Simulation summary

Tl$_3$BS$_3$ (space group P2$_1$/m); r2SCAN meta-GGA; mean phonon frequency (Tl): 42 cm-1; mean phonon frequency (B): 613 cm-1; mean phonon frequency (S): 204 cm-1
MnIn$_2$SeS$_3$ (space group P1); r²SCAN+rVV10; mean phonon frequency (Mn): 163 cm-1; mean phonon frequency (In): 124 cm-1; mean phonon frequency (Se): 146 cm-1; mean phonon frequency (S): 243 cm-1
Ba$_2$GeAs$_2$ (space group P2$_1$/c); r²SCAN+rVV10; mean phonon frequency (Ba): 85 cm-1; mean phonon frequency (Ge): 166 cm-1; mean phonon frequency (As): 131 cm-1
NiGaCr$_4$Se$_8$ (space group F$\bar{4}$3m); r2SCAN meta-GGA; mean phonon frequency (Ni): 161 cm-1; mean phonon frequency (Ga): 169 cm-1; mean phonon frequency (Cr): 220 cm-1; mean phonon frequency (Se): 163 cm-1